First-principles data

Q: What does LDA give for Sc2PSb (P6_3/mmc)?
A: The density of states within about 0.2 eV of the Fermi level is 0.346 states/eV per atom, the shear modulus (Hill average) is 41.45 GPa, the Young's modulus (Hill average) is 107.9 GPa, the elastic constant C11 is 116.2 GPa, the elastic constant C12 is 59.48 GPa and the elastic constant C13 is 85.14 GPa.

Task: estimate the HSE06 result for NbSn2S5Se (P3m1) (-2.25% [11-20] uniaxial strain).
Answer: density of states within about 0.2 eV of the Fermi level 0.186 states/eV per atom